| Crystal | Symmetry | Case | Functional | Density of states within about 0.2 eV of the Fermi level [states/eV per atom] |
|---|---|---|---|---|
| trigonal InSnSb(11-20) | P3m1 | 10.7 Å film | HISS+SOC | 0.345 |